Computed values

Calculations on MgCu2O4 (space group Pmna) with PBEsol (remark: doubtful) yield a mean high-frequency relative permittivity of 9.962 and a directionally averaged long-wavelength refractive index of 3.156.
With AK13, we obtain for Y2CuAgSe4 (space group Cm) a mean high-frequency relative permittivity of 6.889 and a directionally averaged long-wavelength refractive index of 2.625.
With r2SCAN+D3(BJ)-ATM, we obtain for Br3 Cl1 Cs1 O1 V1 (space group P1) (remark: doubtful) a mean high-frequency relative permittivity of 3.513 and a directionally averaged long-wavelength refractive index of 1.874.
Calculations on K2TiCl2I4 (space group C2/m) with r²SCAN (remark: doubtful) yield a mean high-frequency relative permittivity of 4.417 and a directionally averaged long-wavelength refractive index of 2.102.
With AM05, we obtain for pyrite-type GeN2 (space group Pa-3) (at 5 GPa) a mean high-frequency relative permittivity of 7.004, a directionally averaged long-wavelength refractive index of 2.647 and a n_e − n_o of 0.000.
Calculations on AlGaPSb (space group Cc) with PBEsol (remark: doubtful) yield a mean high-frequency relative permittivity of 12.21 and a directionally averaged long-wavelength refractive index of 3.494.
With r²SCAN, we obtain for Be1 Br3 Cs1 (space group C2/m) a mean high-frequency relative permittivity of 2.769 and a directionally averaged long-wavelength refractive index of 1.664.
With r2SCAN+D3(BJ)-ATM, we obtain for K2 S1 Sb1 Sc1 Te3 (space group Pm) (under uniaxial strain of +2.4% in the [001] direction, other dimensions fixed) a mean high-frequency relative permittivity of 8.177 and a directionally averaged long-wavelength refractive index of 2.860.
With AK13, we obtain for Ag1 K1 O2 (space group C2/c) a mean high-frequency relative permittivity of 3.607 and a directionally averaged long-wavelength refractive index of 1.899.
With r²SCAN, we obtain for LaCN2Cl (space group P21/m) a mean high-frequency relative permittivity of 4.411 and a directionally averaged long-wavelength refractive index of 2.100.
With PBEsol, we obtain for Be2 Mg1 Se3 (space group Cc) a mean high-frequency relative permittivity of 5.753 and a directionally averaged long-wavelength refractive index of 2.399.
With PBEsol, we obtain for Br2 I4 In1 Na1 Sr2 (space group P1) a mean high-frequency relative permittivity of 3.764 and a directionally averaged long-wavelength refractive index of 1.940.
With LDA, we obtain for ferroelectric LiTaO3 ((10-10) in-plane biaxial strain of +1.6%) a mean high-frequency relative permittivity of 5.055 and a directionally averaged long-wavelength refractive index of 2.248. Experimentally, unstrained LiTaO3 (R3c) has an electronic permittivity of 4.5 (single crystal, in the basal plane, 300 K, infrared reflectivity fit) and a refractive index of 2.18 (single crystal, at 633 nm, listed as n0).
With PBEsol, we obtain for Mg2Hg2ZnS5 (space group R3m) (remark: doubtful) a mean high-frequency relative permittivity of 6.679, an isotropic average of the lattice thermal conductivity tensor at 300 K of 2.585 W/m·K, a phonon thermal conductivity κ_ph in the plane normal to c at 300 K of 3.377 W/m·K, a κ_ph ∥ c at 300 K of 1.002 W/m·K, a lattice thermal conductivity (κ_xx + κ_yy + κ_zz)/3 at 300 K with one isotope per element of 2.635 W/m·K and a directionally averaged long-wavelength refractive index of 2.584.
Calculations on Li3 Nb1 Se1 Te3 (space group R3m) with r2SCAN+D3(BJ) (remark: doubtful) yield a mean high-frequency relative permittivity of 9.070 and a directionally averaged long-wavelength refractive index of 3.012.
Calculations on In2 S3 Sn1 Te2 (space group P1) with PBEsol (remark: doubtful) yield a mean high-frequency relative permittivity of 7.439 and a directionally averaged long-wavelength refractive index of 2.728.